Simulation summary

compound  symmetry  functional  hole effective mass m<sub>h</sub>* at 12° from [100] [m0]  effective hole mass at 12 degrees from the direction perpendicular to the a–c plane [m0]
C14H18O12S2Zn  P-1  r²SCAN+rVV10  2.3  4.1